DFT results

optB88-vdW//r²SCAN+rVV10 gives the reaction O-H* + HfCl4 → O-HfCl3* + HCl at a full inhibitor layer of butanethiol (bound by BuSH + OH* → C4H9S* + H2O; 3.1 per nm²), less one molecule per cell, on amorphous Ta2O5 surface bearing 4.7 OH groups per nm² (A = 1.27 nm² per cell) (remark: not checked against measurements; an unconfirmed saddle; one patch of a glass that a learned potential made; the slab has a lower form) an apparent activation energy relative to the separated reactants of -1.10 eV, a barrier height measured from the adsorbed state of 0.74 eV and a shift of the transition-state energy by the inhibitor, inhibited less uninhibited surface, each at its best site of 0.24 eV.
r²SCAN predicts that an O atom (neighbours Ga at 1.90 Å (which has 5 O), In at 2.12 Å (5 O), In at 2.13 Å (6 O); 2.76 Å from the defect) at an O vacancy holding one H (charge +1; as H on metal; the missing O was bonded to 1 In and 2 Ga; nearest metals Ga at 1.8 Å, In at 2.2 Å, Ga at 2.3 Å, Ga at 3.4 Å and Ga at 3.7 Å) in amorphous In-Ga mixed oxide with a molar In-to-Ga ratio of 1:5 (remark: such values missed their lab check; a learned potential made the glass) has a ¹⁷O QCC (C_Q) of 3.35 MHz and a η (EFG) of 0.76.
transition-state theory on HSE06-D3(BJ)//r²SCAN+rVV10 predicts that the reaction [C3H7O]* + MoO2Cl2 → Cl* + [C3H7O]MoO2Cl at a full inhibitor layer of isopropanol (bound by iPrOH + OH* → C3H7O* + H2O; 3.6 per nm²), less one molecule per cell, on amorphous Al2O3 surface bearing 7.2 OH groups per nm² (surface cell area 1.11 nm², p = 10 Pa) (remark: not checked against measurements; an unconfirmed saddle; one patch of a glass that a learned potential made; the slab has a lower form; with estimated vibrations) has a lg(r_net / s⁻¹) per site, competing pathways excluded, T = 250 °C of 2.9, a lg(r_net / s⁻¹) per site, competing pathways excluded, T = 400 °C of 2.1 and a lg(r_net / s⁻¹) per site, competing pathways excluded, T = 550 °C of 1.6.
CCSD(T)//ωB97X-D3(BJ) predicts that the gas-phase dissociative electron attachment e⁻ + SiH3(CH2Ph) → SiH3 + CH2Ph⁻ (remark: not checked against measurements) has a thermodynamic threshold (T = 0 K) of 2.31 eV.